Computed values

harmonic transition-state theory on RPBE//rev-vdW-DF2 gives the reaction Al(CH3CH(CH2)CH3)2(CH3)* → Al(CH3CH(CH2)CH3)(CH3)* + CH3CH(CH2)CH3* on Al-terminated Al3Ta(110) (remark: a bond is so stretched that an adsorbate may be little more than its pieces; the saddle has no imaginary mode on a rigid slab; the path may not begin at the reactant's pose) a log10 of the forward rate constant in s⁻¹ (200 °C) of 9.9, a log10 of the forward rate constant in s⁻¹ (300 °C) of 10.3 and a log10 of the forward rate constant in s⁻¹ (400 °C) of 10.6.

ωB97M-V/SMD//B3LYP-D4 with no outer waters gives the aqueous species SnCl(H2O)5³⁺ (singlet state, octahedral geometry) a Wiberg bond order from Sn to Cl of 0.87, a lowest Wiberg bond order from Sn to water of 0.40 and a highest Wiberg bond order from Sn to water of 0.41.

r2SCAN + spin-orbit coupling + Boltzmann transport with a constant mean free path gives lanthanum copper germanide (La2CuGe6) (Amm2, orthorhombic) (at the r2SCAN equilibrium geometry, lattice constants ordered b < a < c) (remark: the same calculation in r2SCAN missed its lab check; so anisotropic that a polycrystal's value can lie far from the mean) an ordinary weak-field Hall coefficient at 295 K (negative if electron-like) (field along a) of 7.82 ×10⁻¹⁰ m³/C, an ordinary weak-field Hall coefficient at 295 K (negative if electron-like) (field along b) of 14.5 ×10⁻¹⁰ m³/C, an ordinary weak-field Hall coefficient at 295 K (negative if electron-like) (field along c) of 8.33 ×10⁻¹⁰ m³/C and an ordinary weak-field Hall coefficient at 295 K (negative if electron-like) (averaged over directions) of 10.2 ×10⁻¹⁰ m³/C.

RPBE gives the L12 Al3Sc(111) / C11b WSi2(110) junction (sequence from the lowest layer up, 4:7 near-coincidence of surface cells, strains within 2%, 10° rotation between one crystal's close-packed rows and the next's) (remark: the same calculation in r2SCAN missed its lab check; an idealized interface) a work of adhesion (between the lower Al3Sc and the upper WSi2) of 2.16 J/m².

LAK on r2SCAN geometries gives a Ga atom (bonded to 4 O at 1.82 to 1.86 Å) in amorphous mixed oxide of indium, gallium and zinc in the atomic proportions 10:1:1 (quenched sample no. 2, free of defects) (remark: such values missed their lab check; a learned potential made the glass) a quadrupole coupling C_Q of ⁷¹Ga of 11.1 MHz.

ωB97M-V/SMD//B3LYP-D4 predicts that the aqueous cleavage of the Si-O bond of Si(CH3)2(OSi(CH3)3)-OSi(CH3)3 by OH⁻ (3 further explicit waters, etchant at 1 mol/L, associative path) (remark: this method missed its lab check; the change with temperature is unreliable) has a Gibbs energy barrier at 80 °C (largest rise from the reactants or any minimum reached first) of 99.4 kJ/mol and a log10 of the Eyring rate per bond in s⁻¹ (80 °C, 1 mol/L of etchant) of -1.8.

r2SCAN+rVV10 predicts that 1,4-di-tert-butyl-1,4-diazabutadiene adsorbed on α-cristobalite SiO2(101) with 4.9 single silanols per nm² (coverage 0.61 × 10¹⁴ cm⁻², molecular state) has a net Bader charge on the adsorbate of 0.11 e and a vacuum level shift on adsorption of -0.36 eV.

r2SCAN meta-GGA gives Al diffusion along the Σ3 (111)[1-10] symmetric tilt grain boundary in fcc Cu (remark: this method missed its lab check) a migration barrier of the pair of substitutional Al and a vacancy on Cu sites (along [1-10]) of 0.78 eV and a migration barrier of the pair of substitutional Al and a vacancy on Cu sites (along [11-2]) of 0.78 eV.

r2SCAN+rVV10 predicts that a free-standing (-111) film of 5 cation layers cut from monoclinic (P21/c) HfO2 (with 1 H2O taken up on each face per 44 Å² cell) (remark: not checked against measurements) has an effective coordination number in cation layer 1 (counted from the surface, mean of both faces) of 6.5, an effective coordination number in cation layer 2 (counted from the surface, mean of both faces) of 6.8 and an effective coordination number in cation layer 3 (counted from the surface, mean of both faces) of 6.7.

CCSD(T)//PBE0-D3(BJ) predicts that the gas-phase reaction SiMe3(SiH3) → SiMe3 + SiH3 has a bond dissociation enthalpy at 298 K of 325.8 kJ/mol.

r2SCAN meta-GGA predicts that a freestanding 0.61 nm thick membrane with (100) surface orientation, made of scandium trialuminide (Al3Sc) (Pm-3m, cubic) (3 atomic layers thick, Al-terminated top and bottom, current in the [011] direction at 300 K) (remark: not checked against measurements) has a ballistic conductance per width of 5.43 G₀/nm, a ballistic conductance per cross-sectional area of 0.687 ×10¹⁵ S/m², a ratio to the bulk's ballistic conductance per area of 1.20 and a ratio to the bulk's conductivity (at the same constant relaxation time) of 0.834.

rev-vdW-DF2//r2SCAN+rVV10 gives the ligand transfer F* + SiHCl(CH3)2 → Cl* + SiHF(CH3)2, which hands Cl to a top Al atom (originally bonded to 4 F and 2 O) on amorphous AlOF (surface area of 1.39 nm² per cell) (remark: r2SCAN+rVV10 missed its lab check on barriers; one site of one small amorphous model; the starting site has a lower form) an activation barrier (from the adsorbed state) of 1.16 eV, a transition-state energy (relative to the separated reactants) of 0.46 eV, a reverse barrier (from the adsorbed products) of 1.50 eV and an overall barrier (largest rise from any state to a later one, desorption included) of 1.16 eV.

HSE06 hybrid DFT predicts that interstitial O in bixbyite In2O3 (Ia-3) (in its lowest form at each charge) (remark: the supercell may bias an open shell's anisotropy; not checked against measurements) has a slope of the formation energy with tensile biaxial strain in the (001) plane (charge +1, Fermi level at the valence band top, minimum over orientations) of -127 meV/%, a slope of the formation energy with tensile biaxial strain in the (001) plane (charge +1, Fermi level at the valence band top, maximum over orientations) of -69 meV/%, a slope of the formation energy with tensile strain under uniaxial stress along [110] (charge +1, Fermi level at the valence band top, minimum over orientations) of -76 meV/% and a slope of the formation energy with tensile strain under uniaxial stress along [110] (charge +1, Fermi level at the valence band top, maximum over orientations) of -10 meV/%.

r2SCAN meta-GGA predicts that an O atom (bonded to 2 Ga and 1 Zn; 3.00 Å from the defect) at an O vacancy (charge +2; the missing O was bonded to 2 Ga and 3 Zn; nearest metals Zn at 2.1 Å, Ga at 2.2 Å, Zn at 2.4 Å, Zn at 2.4 Å and Ga at 2.8 Å) in low-density amorphous InGaZnO4 (5.53 g/cm³) (remark: not checked against measurements; a learned potential made the glass; includes a lasting rearrangement of the glass; without the cell's charged background, about 0.2 eV higher per unit of positive charge; with the core hole its sign may differ) has an initial-state O 1s binding-energy shift (relative to its element's mean in the defect-free film) of -0.10 eV and an initial-state O 1s binding-energy shift (relative to the same atom without the defect) of 0.11 eV.

harmonic transition-state theory on RPBE//rev-vdW-DF2 gives *Al(CH3CH(CH2)CH3)2Cl → *Al(CH3CH(CH2)CH3)Cl + *CH3CH(CH2)CH3 over γ-TiAl(110) (Al-terminated) (remark: no saddle, as the path falls straight to the products) a log10 of the forward rate constant in s⁻¹ (200 °C) of 13.0, a log10 of the forward rate constant in s⁻¹ (300 °C) of 13.1, a log10 of the forward rate constant in s⁻¹ (400 °C) of 13.1, a log10 of the backward rate constant in s⁻¹ (300 °C, per site at unit coverages) of 8.5 and a log10 of the reaction probability per collision from the gas (300 °C) of -5.4.

rev-vdW-DF2 predicts that the dissociation of adsorbed C2H6 into adsorbed C2H5 and H on Mo/N-terminated β-Mo2N(001) (remark: not checked against measurements) has a reaction energy (each species adsorbed separately) of -0.10 eV.